Calculated properties

Y3Zr3SbAs5 (space group Cm) was studied in PET-MAD-S 1.6 (machine-learned potential), where its isotropic shear modulus μ (Hill approximation) equals 57.98 GPa, its polycrystalline Young's modulus (Hill) equals 143.4 GPa, its frequency of the highest optical mode at Γ in the computed cell equals 236.9 cm⁻¹, its energy of mixing ΔE_mix (reference states: YZrSb2 and YZrAs2, both in space group R-3m) equals 7.105 meV/atom, its Poisson's ratio (Voigt–Reuss–Hill average) equals 0.237 and its polycrystalline longitudinal sound velocity equals 5.189 km/s.
Within HSE06, In2GaAlN4 (space group P3m1) (constrained to the Sc2GaAlN4 lattice) is found to have a computed minimum direct band gap of 1.798 eV.
KYSSe (space group R3m) was studied in HSE06+BSE, where its binding energy of the first direct exciton equals 0.539 eV, its energy of the first bright exciton equals 3.206 eV and its index of refraction at 589 nm (excitons included) equals 2.527.
Within r²SCAN+rVV10, ScNi2P2 (space group P-3m1) is found to have a formation energy per atom of -0.99 eV per atom.
Within r2SCAN, Sn2Ge5C (space group Cmm2) is found to have a computed band-gap energy of 0.00 eV.
CsCl-type CsI (space group Pm-3m) was studied in PET-OMAD-S (machine-learned potential), where its incompressibility equals 12 GPa. Measurements on it find a bulk modulus of 12.5 GPa (piston volume).
Al3NP2 (space group P3m1) (at a pressure of 5 GPa) was studied in r2SCAN (remark: without LO-TO splitting), where its highest optical phonon frequency at Γ equals 718 cm⁻¹.
Within HSE06, A15 V3Au (space group Pm-3n) (-1.6% biaxial strain in the (110) plane) (remark: without LO-TO splitting) is found to have a highest optical phonon frequency at Γ of 287 cm⁻¹.
Ag3Cl2At (space group Imm2) was studied in HSE06, where its computed band-gap energy equals 1.99 eV.
Li3SH (space group Pm-3m) was studied in PET-OMat-S (machine-learned potential), where its formation energy per atom equals -0.93 eV per atom.
Within PBEsol, BaSrH3I (space group C2/m) is found to have a cell volume per atom of 20.7 Å^3/atom.
Within PBEsol, Mn2Fe2HfZrSi4 (space group C222) (+5.4% shear, axes [010] and [001]) is found to have a magnetic moment of 0.59 μB per atom.